Compound	Symmetry	System	Method	Remark	Result
AlN, layered hexagonal, buckling suppressed by constraint, cation-site dopants Mg (16.7%) and Hf (16.7%)	-	film constrained in plane to the (0001) net of the wurtzite phase, equibiaxial strain -1%, alloy modeled by one Al32Mg8Hf8N48 SQS	r2SCAN+rVV10	not checked against measurements	energy difference from the wurtzite film, E − E_film(wurtzite) 324.0 meV per formula unit
the reaction Pt(MeCp)* → Pt(cyclo[C(CH2)CHCHCHCH])* + H* on Pt(111)	-	-	harmonic transition-state theory on rev-vdW-DF2	this method missed its lab check on barriers; an adsorbate's ring lies on the surface, and has nearly left its metal; the barrier may be too low, as DFT didn't follow the whole path	300 °C reverse rate constant per site at unit coverages, log10(k/s⁻¹) 5.9
otherwise clean 2×1 surface of fully strained Si0.5Ge0.5(001) on Si, in-plane strain −2.0%	-	reaction SiH2CH3* → SiH2* + CH3* (decomposition of an adsorbed fragment; the group's CH3 moves to a surface Si atom that is two bonds from its site, and its Si atom bonds to a surface Ge atom that is two bonds from its site) at the two atoms of one dimer (Si-SiH2CH3 and Si-H), surface cell area 2.36 nm²	RPBE//r2SCAN+rVV10	r2SCAN+rVV10 missed its lab check on barriers; a lower path may exist; a state with two lone dangling bonds may have a lower, spin-polarized form; may be too high, as neighbouring dimers tilt alike at a saddle; one random arrangement of the alloy; the reference surface relaxed to a lower form	activation energy barrier (E_a) 1.34 eV; activation energy for the back reaction 1.08 eV
cubic cobalt disilicide	Fm-3m	diffusion of interstitial Fe	r²SCAN	-	Bader charge on Fe at the saddle point -0.15 e; magnetic moment of Fe at the transition state 1.99 μB; relaxation volume at the saddle point 11.0 Å³; closest Fe-Si contact in the saddle-point configuration 2.22 Å; closest Fe-Co contact in the saddle-point configuration 2.83 Å
substitution equilibrium [Sn(OH)6]²⁻ + C6H6O2 ⇄ [Sn(C6H4O2)(OH)4]²⁻ + 2 H2O in aqueous medium	-	ligand, in any protonation state: catecholate	DLPNO-CCSD(T)/CBS//B3LYP-D4 plus ωB97M-V/SMD solvation with no outer waters	not checked against measurements, and ωB97M-V/SMD's mean absolute error on binding constants is 9.3 log units	base-10 logarithm of the equilibrium constant at 25 °C 12.3
zinc blende AlN with Zn on 12.5% of the cation sites and Sn on 12.5% of the cation sites	-	stress-free, one quasi-random Al36Zn6Sn6N48 cell	r²SCAN	not checked against measurements	unit-cell parameter a 4.466 Å
4H-silicon carbide	-	B-on-Si substitution next to a Mg-on-Si substitution (B(Si)–Mg(Si)), 4H polytype, charge -1, C1 symmetry, local vibrational mode: the highest of 3, mostly of atoms other than the defect's B, in a phonon gap	RPBE at r2SCAN's lattice	its lab check passed, but had no case like this; the ground state's spin is unsure	vibrational frequency in the harmonic approximation 714 cm⁻¹
amorphous In-Ga-O with In:Ga = 3:1	-	O atom (of a hydroxyl; neighbours Ga at 1.95 Å (which has 6 O), In at 2.18 Å (6 O); H at 0.984 Å; 0.98 Å from the defect) at two interstitial H from a split H2 (charge 0; as one H on metal and a hydroxyl; the metals nearest to either H are In at 1.9 Å, In at 2.4 Å, Ga at 2.4 Å, In at 2.5 Å and In at 2.9 Å)	LAK ΔSCF on r2SCAN geometries	a learned potential made the glass	ΔE_B(O 1s) with respect to the pristine-film O average 1.27 eV
SiCl4* → SiCl3* + Cl* on Si-precovered Co/Si-terminated CoSi(100) (13.7 Si/nm²)	-	1.17 nm² surface supercell	harmonic transition-state theory on RPBE//rev-vdW-DF2	the saddle is mainly another motion than the bond's breaking; may be too fast, as any rise to the separated fragments isn't counted; the reactant is unbound in this method, so this means little	log10 of the forward rate coefficient in s⁻¹ at 200 °C 2.5; log10 of the forward rate coefficient in s⁻¹ at 300 °C 4.2; log10 of the forward rate coefficient in s⁻¹ at 400 °C 5.4
the gas-phase protolysis Ni(CH2CHCH2)2 + CH3C(O)OH → Ni(CH2CHCH2)(CH3C(O)O) + CH3CHCH2	-	-	ωB97X-D3(BJ)	-	r(Ni–O) for the bond formed in the first product 1.96 Å; MBO of the newly formed Ni–O bond in product 1 1.03; partial atomic charge (Hirshfeld) on Ni in product 1 0.18 e; newly formed H–C bond distance in product 2 1.10 Å; Mayer bond order (MBO) of the newly formed H–C bond in the second product 0.96
β-Si3N4(0001) surface with 6.0 NH2 and 6.0 NH groups per nm²	-	Zr atom (in a molecule with no bond to the surface; bonded to 4 N) of intact adsorbed Zr(NMe2)4, coverage = 0.67/nm2	HSE06 ΔSCF on r2SCAN+rVV10 geometries	its lab check passed, but had no case like this; its calibration, in a metal, may not carry over; less sure for a transition metal in a compound	Zr 3d5/2 core ionization energy (relative to the vacuum level of the surface with no adsorbate, calibrated using one experimental peak) 184.62 eV
monoclinic ordered Ga0.125Al0.875N	Cm	Sr-on-Al substitution (Sr(Al)), alloy with ordered site occupancy, 2a crystallographic site with 4 adjacent nitrogen atoms, 1.90 Å away on average, μ_i set to the energy per atom of each pure element	rev-vdW-DF2 with HSE06 band edges	not converged with the cell's size; not checked against measurements	defect formation energy E^f for a mid-gap Fermi level 4.73 eV; ground-state defect charge for E_F − E_V = E_g/2 -1 e
amorphous In-Ga oxide (In:Ga = 1:5)	-	O atom (of a hydroxyl; neighbours Ga at 1.83 Å (which has 4 O), Ga at 2.07 Å (5 O); H at 0.983 Å; 0.98 Å from the defect) at interstitial H (charge +1; as a hydroxyl; nearest metals Ga at 2.3 Å, Ga at 2.6 Å, Ga at 2.6 Å, Ga at 2.7 Å and Ga at 2.9 Å)	r2SCAN with half a core hole	such values missed their lab check; a learned potential made the glass	ΔE_onset (O K-edge XAS, relative to the same atom without the defect) 2.07 eV; shift in the center of gravity of the O K-edge absorption relative to the same atom without the defect 1.16 eV
α-cristobalite SiO2(101) with 4.9 single silanols per nm²	-	O atom (in C2CoNO3; bonded to C; one of 2 alike) of the adsorbed product of the step Co(CO)3(NO) → Co(CO)2(NO)* + CO, coverage 0.61 per nm²	r2SCAN ΔSCF on r2SCAN+rVV10 geometries	not checked against measurements; the product may have lower forms	O 1s binding energy shift relative to O bonded to C in gas-phase Co(CO)3(NO) -1.00 eV; initial-state contribution to the O 1s core-level shift relative to O bonded to C in gas-phase Co(CO)3(NO) -0.36 eV; final-state component ΔE_final of the O 1s shift from O bonded to C in Co(CO)3(NO) gas -0.64 eV
the reactant complex of the gas-phase ligand exchange VCl4 + AlH(CH3)2 → VHCl3 + Al(CH3)2Cl	-	doublet	PW6B95-D3(BJ)//ωB97X-D3(BJ)	not checked against measurements	enthalpy relative to the separated reactants at 298 K -26.7 kJ mol⁻¹
uncoated NiAl(110) substrate	-	ordered monolayer of the carboxylic acid C8H8O2 (R-COOH → RCOO* + ½ H2, R = benzyl), surface density 4.33 molecules per nm², 2 in each cell	optB88-vdW on rev-vdW-DF2 geometries	not checked against measurements	average reaction energy per adsorbate (uncoated surface and gas as reference, negative = favourable) -2.20 eV